Simulation summary

| Compound | Symmetry | Theory | Remark | Average electron effective mass [m_e] |
|---|---|---|---|---|
| Al2AuAgS4 | I-4 | TM | - | 0.22 |
| MgZnGe2P4 | I-4 | GGA-PBEsol | - | 0.21 |
| GaAl5N5As | R3 | r²SCAN | - | 0.25 |
| Mg4BaO5 | C2/m | r²SCAN+D4 | - | 1.40 |
| Ga3TlSr2P4 | Cm | r²SCAN | doubtful: the gap is so narrow that the bands may be inverted | 0.10 |
| TiZnCs2Te4 | I-42m | HLE17 | - | 1.58 |
| LaInRb2S4 | P2/m | GGA-PBEsol | - | 0.24 |
| BiLaO2Se | P21/m | r²SCAN+D3(BJ) | - | 0.83 |
| TiAl2MgO6 | R-3 | r²SCAN | doubtful | 3.95 |
| NaK2RbI4 | P2/m | HSE | - | 0.33 |
| Hg2Zn2SSe2Te | Pmm2 | r²SCAN | - | 0.05 |
| Ca2Li2SeTeF2 | P4mm | r²SCAN | - | 0.40 |
| Pb2Sr6SO | Fm-3m | SOGGA11 | - | 0.13 |
| SrCaZn2Cl8 | I-4 | r²SCAN | - | 0.43 |
| Cd2La4SrBaO10 | I422 | GGA-PBEsol | doubtful | 0.52 |
| HRhS2 | Pmn21 | vdW-DF-cx | - | 0.30 |